* CoPt3Ni2 in C2/m: DFT (PBEsol) calculated E_gap 0.00 eV
* SrC2N2S2 in C2/c: HSEsol calculated E_gap 4.85 eV
* aluminium oxide (Al2O3) in C2/m, at p = 7.5 GPa: HSE06@PBE calculated E_gap 6.84 eV [observed: Al2O3 (θ, C2/m) at ambient pressure: band gap 7.4 eV]
* W2PtNi in Pmmm, biaxial ε_∥ = +1.5%, (001) plane: DFT (PBE) calculated E_gap 0.00 eV
* Ge2SbAlSe5 in P3m1: HSEsol calculated E_gap 0.62 eV
* Mg3ZnO4 in R-3m: RPBE calculated E_gap 3.04 eV
* Sn4SiC3 in Pmm2, at p = 1 GPa: rVV10 calculated E_gap 0.00 eV
* Y2Sc2AlN5 in R3m: DFT (PBE) (remark: doubtful: the gap is so narrow that the bands may be crossed or inverted) calculated E_gap 0.14 eV